compound, system, functional, remark, relative energy ΔE referenced to 0.5 perovskite CaTiO3 and 0.5 perovskite KNbO3 [meV per formula unit]
"(K,Nb)-substituted perovskite CaTiO3 with 4 K_Ca and 4 Nb_Ti in a 8-f.u. cell", "single SQS, relaxed to zero stress", LDA, not checked against measurements; the perovskite cell's tilts and polarity may come from its cation order, 177.6